Calculated properties

Calculations on a substitutional As impurity at the N site (As_N) in AlN (+1 charge state with 1 unpaired e⁻) with PBEsol (remark: its small supercell probably lowers the symmetry; from a small supercell, whose images affect the defect strongly) yield an As-Al bond length (2 nearest Al atoms) of 2.27 Å, an interatomic distance r(As–Al) to the 3rd closest Al atom of 2.27 Å and a distance between As and its 4th closest Al neighbour of 2.33 Å.